Calculated properties

Task: estimate the DFT (r2SCAN) result for Pb3Mg3S2Se4 (Cm).
Answer: average volume per atom 30 Å3/atom

Q: What does HSE12 give for tetragonal Cu₂Ga₂Sr (#129)?
A: The average volume per atom is 19 Å3/atom.